According to r²SCAN, an O atom (neighbours Ga at 1.85 Å (which has 4 O), Ga at 1.89 Å (4 O), In at 2.03 Å (4 O); 2.65 Å from the defect) at an O vacancy (charge +1; the missing O was bonded to 1 In and 2 Ga; nearest metals Ga at 2.2 Å, In at 2.3 Å, Ga at 2.9 Å, In at 2.9 Å and Zn at 3.6 Å) in a-InGaZnO4 (remark: a learned potential made the glass; this form is never the stable one in HSE06) has a net s spin on the atom (in its PAW sphere) of 0.009 electrons and a net p spin on the atom (in its PAW sphere) of 0.052 electrons.